{"compound": "MgO (magnesium monoxide)", "space_group": "Fm-3m, no. 225", "system": "Li_Mg-V_O pair, in its lowest form at each charge", "method": "HSE", "remark": "not checked against measurements", "(0/−) acceptor level above the valence band [eV]": 4.45, "pressure coefficient of the energy separation from the VBM up to the (0/-1) level [meV/GPa]": 10, "pressure coefficient of the (0/-1) transition level relative to the conduction band, as depth below the CBM [meV/GPa]": 55}
{"compound": "amorphous Si3N4 with 4.3 NH2 and 4.3 NH per nm²", "system": "band of the rock of NH2 bonded to Si (the lower in wavenumber of 2 such; 4 modes per cell), 1.2 nm² cell", "method": "r2SCAN+rVV10", "remark": "such values missed their lab check in r2SCAN+rVV10; one small patch, and a learned potential made the glass", "intensity-weighted average harmonic wavenumber [cm-1]": 874, "harmonic wavenumber ν̃ of the deuterated analogue (D instead of H) [cm-1]": 698}
{"compound": "clean GaN(0001)-(2×2) with Ga adatoms", "system": "reaction PH3(g) → PH2* + H* (dissociative adsorption; PH2 goes to the Ga rest atom and H to the Ga adatom) at an adatom and the nearest rest atom (bare Ga and bare Ga), 1.05 nm² cell", "method": "transition-state theory on HSE06-D3(BJ)//r2SCAN+rVV10", "remark": "r2SCAN+rVV10 missed its lab check on barriers", "log10[k(700 °C)/s⁻¹], starting from the adsorbed state": 9.5, "log10[k(900 °C)/s⁻¹], starting from the adsorbed state": 10.1, "log10[k(1100 °C)/s⁻¹], starting from the adsorbed state": 10.5}
{"compound": "the gas-phase dissociation tBuI⁺ → tBu + I⁺", "system": "parent molecule: tert-butyl iodide", "method": "ωB97M-V//ωB97X-D3(BJ)", "remark": "not checked against measurements", "dissociation energy (T = 0 K) [eV]": 3.78}
{"compound": "amorphous In-Ga-Zn oxide (In:Ga:Zn = 1:3:6)", "system": "Zn atom (bonded to 4 O; 3.90 Å from the defect) at an O vacancy (charge +2; the missing O was bonded to 1 Ga and 3 Zn; nearest metals Ga at 2.1 Å, Zn at 2.4 Å, Zn at 2.4 Å, Zn at 2.6 Å and Zn at 2.9 Å)", "method": "LAK on r2SCAN geometries", "remark": "such values missed their lab check; a learned potential made the glass; includes a lasting rearrangement of the glass", "nuclear quadrupole coupling constant C_Q of ⁶⁷Zn [MHz]": -32.7}
{"compound": "CH3CH2CH2* → CH3CHCH2* + H* step on the Ni-terminated δ-Ni2Si(100) slab (axes b < a < c)", "method": "optB88-vdW//rev-vdW-DF2", "remark": "the same calculation in rev-vdW-DF2 missed its lab check", "forward activation barrier from the adsorbed reactant [eV]": 0.25}
{"compound": "LuRh3B2", "space_group": "P6/mmm, no. 191", "system": "r2SCAN structure", "method": "HSE", "average Fermi velocity [×10⁵ m/s]": 6.91}
{"compound": "F diffusion toward the bulk at the Si-terminated TaSi2(10-12) surface", "system": "1.0 F atoms/nm², from its most stable site on the surface to that up to 2.15 Å deep", "method": "r2SCAN+rVV10 on rescaled rev-vdW-DF2 geometries", "remark": "not checked against measurements", "overall ΔE‡ (no ZPE correction) [eV]": 3.44}